Computed values

With DFT-PBEsol, we obtain for Fe2CoNiB2 (Cm, No. 8) a total magnetic moment per atom of 0.8 Bohr magnetons per atom. With PBE+U, we obtain for Mg4InFeO7 (P63/mmc) a total magnetic moment per atom of 0.4 Bohr magnetons per atom. With DFT-PBE, we obtain for LuPrSn6 (P4/mmm, No. 123) ((001)-plane biaxial strain: +1.6%, cell clamped out of plane) a total magnetic moment per atom of 0.3 Bohr magnetons per atom. With DFT-PBE, we obtain for EuCuP (P63/mmc) a total magnetic moment per atom of 2.3 Bohr magnetons per atom. With DFT-HSE06, we obtain for a 2D sheet of Li3Ga2FeS6 (remark: not the ground state) a total magnetic moment per atom of 0.4 Bohr magnetons per atom. Calculations on TiCr2Ge6 (C222, No. 21) (biaxial ε∥ = -3%, (001) plane) with DFT-PBEsol yield a total magnetic moment per atom of 0.2 Bohr magnetons per atom. Calculations on EuNi4C (P6/mmm, No. 191) with PBE+U yield a total magnetic moment per atom of 1.1 Bohr magnetons per atom. Calculations on Co2NBr (P3m1, No. 156) with DFT-PBEsol (remark: doubtful) yield a total magnetic moment per atom of 0.2 Bohr magnetons per atom. With WC, we obtain for Ti4CrAlN2 (P-6m2, No. 187) (uniaxial strain ∥ [0001]: -0.5%) a total magnetic moment per atom of 0.3 Bohr magnetons per atom. With WC, we obtain for rhombohedral chromium(III) selenide (biaxial ε∥ = +2.4%, (0001) plane) a total magnetic moment per atom of 1.2 Bohr magnetons per atom. Calculations on Cs2MnSnTe4 (Fddd, No. 70) (uniaxial strain ∥ [010]: +3.6%) with BLYP yield a total magnetic moment per atom of 0.6 Bohr magnetons per atom. Calculations on MnFe2Pt4Pd5 (Pmmm) (on the lattice of MnFe2Pt4Ni5) with DFT-PBEsol yield a total magnetic moment per atom of 1.0 Bohr magnetons per atom. Calculations on nickel oxide (NiO) (R-3m, No. 166) (sheared by +1.8% between the [11-20] and [1-100] axes) with DFT-PBE yield a total magnetic moment per atom of 0.0 Bohr magnetons per atom. With DFT-PBEsol, we obtain for Pb2HfRuO6 (I4/m, No. 87) ((110)-plane biaxial strain: +2.4%, cell clamped out of plane) a total magnetic moment per atom of 0.2 Bohr magnetons per atom. Calculations on barium vanadium sulfide (BaVS3) (P63/mmc, No. 194) (in the BaZrS3 lattice) with HSE06+D3(BJ) yield a total magnetic moment per atom of 0.2 Bohr magnetons per atom. With DFT-r2SCAN, we obtain for CaNiMn3O8 (R-3m) a total magnetic moment per atom of 0.8 Bohr magnetons per atom. With DFT-PBEsol, we obtain for Na2Mn3VO8 (R-3m, No. 166) a total magnetic moment per atom of 0.7 Bohr magnetons per atom. With DFT-PBEsol, we obtain for LaMn2Ag3 (P6/mmm) (on the lattice of LaMn2Ni3) a total magnetic moment per atom of 1.0 Bohr magnetons per atom. Calculations on FePtNi3 (I4mm, No. 107) with DFT-PBEsol yield a total magnetic moment per atom of 1.0 Bohr magnetons per atom. With DFT-PBEsol, we obtain for molybdenum ditelluride (MoTe2) (Pa-3, No. 205) a total magnetic moment per atom of 0.7 Bohr magnetons per atom. With DFT-PBE, we obtain for L12 Pd3Fe (Pm-3m, No. 221) a total magnetic moment per atom of 1.1 Bohr magnetons per atom. As measured, it has a saturation moment per atom of 1.09 μB (Cu3Au type, 0 K, ordered state). With DFT (LDA), we obtain for Ru5Co (P-6m2, No. 187) (in the Ru5Ir lattice) a total magnetic moment per atom of 0.2 Bohr magnetons per atom. Calculations on hexagonal FeGe (P6/mmm) with AM05 yield a total magnetic moment per atom of 0.6 Bohr magnetons per atom. As measured, FeGe (B20, P213) has a saturation moment per atom of 0.5 μB (bulk, field-saturated helimagnet). Calculations on a sheet of VO2 with PBE+U yield a total magnetic moment per atom of 0.3 Bohr magnetons per atom.